First-principles data

r2SCAN meta-GGA run on EuCu4Ga [#65] finished: mean Bader basin volume (Eu) = 18.6 Å³, mean Bader basin volume (Cu) = 14.7 Å³, mean Bader basin volume (Ga) = 16.8 Å³
r2SCAN meta-GGA run on RbCrOsO6 [#149] finished: mean Bader basin volume (Rb) = 27.0 Å³, mean Bader basin volume (Cr) = 7.2 Å³, mean Bader basin volume (Os) = 9.4 Å³, mean Bader basin volume (O) = 15.0 Å³
r2SCAN meta-GGA run on Hf2Zn2In [#65] finished: mean Bader basin volume (Hf) = 16.9 Å³, mean Bader basin volume (Zn) = 17.0 Å³, mean Bader basin volume (In) = 23.9 Å³
r2SCAN+rVV10 run on (N2H6)(BF4)2 [#2] finished: mean Bader basin volume (B) = 1.0 Å³, mean Bader basin volume (N) = 10.3 Å³, mean Bader basin volume (H) = 2.0 Å³, mean Bader basin volume (F) = 14.5 Å³
r2SCAN meta-GGA run on NaP2 [#12] finished: mean Bader basin volume (Na) = 10.2 Å³, mean Bader basin volume (P) = 26.8 Å³
r2SCAN meta-GGA run on TbMn4Al8 [#139] finished: mean Bader basin volume (Tb) = 17.1 Å³, mean Bader basin volume (Mn) = 18.3 Å³, mean Bader basin volume (Al) = 13.9 Å³
r2SCAN+rVV10 run on Na3LaSc2Se6 [#12] finished: mean Bader basin volume (Na) = 9.5 Å³, mean Bader basin volume (La) = 21.2 Å³, mean Bader basin volume (Sc) = 11.0 Å³, mean Bader basin volume (Se) = 37.0 Å³
r2SCAN meta-GGA run on Pd6AuZn2 [P42/mnm] finished: mean Bader basin volume (Pd) = 15.6 Å³, mean Bader basin volume (Au) = 17.7 Å³, mean Bader basin volume (Zn) = 11.3 Å³
r2SCAN meta-GGA run on BaIr4In6 [#121] finished: mean Bader basin volume (Ba) = 25.4 Å³, mean Bader basin volume (Ir) = 23.4 Å³, mean Bader basin volume (In) = 21.4 Å³
r2SCAN+rVV10 run on C15H18ClNO [#4] finished: mean Bader basin volume (C) = 9.5 Å³, mean Bader basin volume (H) = 6.5 Å³, mean Bader basin volume (O) = 17.4 Å³, mean Bader basin volume (N) = 11.0 Å³, mean Bader basin volume (Cl) = 30.6 Å³
r2SCAN meta-GGA run on Cs2NaAu3F12 [#148] finished: mean Bader basin volume (Cs) = 36.3 Å³, mean Bader basin volume (Na) = 8.1 Å³, mean Bader basin volume (Au) = 17.7 Å³, mean Bader basin volume (F) = 15.6 Å³
r2SCAN meta-GGA run on RuPtAl2 [#225] finished: mean Bader basin volume (Ru) = 20.7 Å³, mean Bader basin volume (Pt) = 24.3 Å³, mean Bader basin volume (Al) = 4.6 Å³
r2SCAN meta-GGA run on ZrPd6Pt2 [#136] finished: mean Bader basin volume (Zr) = 11.7 Å³, mean Bader basin volume (Pd) = 15.3 Å³, mean Bader basin volume (Pt) = 17.9 Å³
r2SCAN meta-GGA run on Lu2CTe [#194] finished: mean Bader basin volume (Lu) = 14.3 Å³, mean Bader basin volume (C) = 20.1 Å³, mean Bader basin volume (Te) = 33.6 Å³
r2SCAN meta-GGA run on CaMgPdAg [#216] finished: mean Bader basin volume (Ca) = 12.8 Å³, mean Bader basin volume (Mg) = 7.4 Å³, mean Bader basin volume (Pd) = 31.2 Å³, mean Bader basin volume (Ag) = 28.9 Å³
r2SCAN meta-GGA run on rhodium [#194] finished: mean Bader basin volume (Rh) = 13.7 Å³